First-principles data

rhombohedral BHf$_{2}$Te (R-3m)
functional: r2SCAN
formation energy: -0.8 eV per atom

orthorhombic InN$_{8}$Sc$_{6}$Y (Cmmm)
functional: r2SCAN
formation energy: -1.8 eV per atom